Computed values

Ba₃AsP₂ in P-62m by r2SCAN+rVV10 shifted to the HSE06 gap → no(589 nm) 2.82, refractive index at 589 nm for light polarized along c 3.13
K₄Er₃ScO₈ in R-3m by r2SCAN shifted to the HSE06 gap → no(589 nm) 1.86, refractive index at 589 nm for light polarized along c 1.79
C₁₃H₂₂O₅ in P-1 by r2SCAN+rVV10 shifted to the HSE06 gap → refractive index at 41° from [001] at a wavelength of 589 nm 1.58, refractive index at 56° from [001] at a wavelength of 589 nm 1.61, RI at 589 nm (vibration direction 48° from a) 1.62
PbCl2-type BaBrCl in Pnma by r2SCAN+rVV10 shifted to the HSE06 gap → refractive index at 589 nm for light polarized along a 1.83, n (E ∥ b, λ = 589 nm) 1.83, refractive index at 589 nm for light polarized along c 1.84
K₂CoWO₂(PO₄)₂ in P4₁2₁2 by r2SCAN+U shifted to the HSE06 gap → no(589 nm) 1.78, refractive index at 589 nm for light polarized along c 1.84
CdMn₂SnCl₈ in P2/m by r2SCAN+U+rVV10 shifted to the HSE06 gap → RI at 589 nm (vibration direction 12° from a) 2.02, refractive index at 11° from [001] at a wavelength of 589 nm 2.03, n (E ∥ b, λ = 589 nm) 2.03
Pb₂Cd(BO₃)₂ in C2/m by r2SCAN shifted to the HSE06 gap → refractive index at 13° from [001] at a wavelength of 589 nm 2.07, n (E ∥ b, λ = 589 nm) 2.16, RI at 589 nm (vibration direction 16° from a) 2.25
Na₃Sr₃TcO₈ in R-3m by r2SCAN shifted to the HSE06 gap → no(589 nm) 2.95, refractive index at 589 nm for light polarized along c 2.93
C₁₅H₁₉NO₂ in P-1 by r2SCAN+rVV10 shifted to the HSE06 gap → refractive index at 34° from [001] at a wavelength of 589 nm 1.65, refractive index at 589 nm for light polarized at 10° to b 1.67, RI at 589 nm (vibration direction 22° from a) 1.75
K₃USn₂Se₆ in C2/m by r2SCAN+rVV10 shifted to the HSE06 gap → refractive index along c* at a wavelength of 589 nm 2.62, refractive index at 589 nm for light polarized at 27° to b 3.12, RI at 589 nm (vibration direction 27° from a) 3.19
LiEuO₂ in Pnma by r2SCAN shifted to the HSE06 gap → refractive index at 589 nm for light polarized along a 2.01, n (E ∥ b, λ = 589 nm) 2.07, refractive index at 589 nm for light polarized along c 1.90
Co₃IrSb₁₂ in R-3 by r2SCAN shifted to the HSE06 gap → no(589 nm) 5.72, refractive index at 589 nm for light polarized along c 5.87
Li₂TcO₄ in I-42d by r2SCAN shifted to the HSE06 gap → no(589 nm) 1.72, refractive index at 589 nm for light polarized along c 1.82
SbH₂Cl₆ in C2/c by r2SCAN+rVV10 shifted to the HSE06 gap → RI (589 nm, ⊥ bc plane) 1.95, n (E ∥ b, λ = 589 nm) 2.05, refractive index at 589 nm for light polarized along c 2.12
Cs₂PaNp₃O₁₂ in P-1 by r2SCAN shifted to the HSE06 gap → refractive index at 589 nm for light polarized at 26° to b 2.00, RI at 589 nm (vibration direction 54° from a) 2.02, refractive index at 26° from [001] at a wavelength of 589 nm 2.03
Cs₂SnSbH in P2₁/m by r2SCAN+rVV10 shifted to the HSE06 gap → refractive index at 50° from [001] at a wavelength of 589 nm 2.60, RI at 589 nm (vibration direction 40° from a) 2.82, n (E ∥ b, λ = 589 nm) 3.98